{"formula": "Mg4ZnO5", "sg": "I4/m", "case": "N on O's site", "xc": "r2SCAN, against HSE06's band edges", "acceptor ionization energy [eV]": 2.07, "energy depth of the deepest N-related level [eV]": 2.07}
{"formula": "KLu2CuS4", "sg": "Cmcm", "case": "(130) surface", "xc": "r2SCAN", "ionization potential (IP) [eV]": 4.5}
{"formula": "hexagonal Na5CuP2", "sg": "P63/mmc", "xc": "DD-r2SCANH with spin-orbit coupling", "DD-r2SCANH minimum direct gap minus fundamental gap [eV]": 0.04}
{"formula": "trigonal MgSnI4", "sg": "P-3m1", "xc": "r2SCAN", "theoretical minimum direct band gap [eV]": 2.61}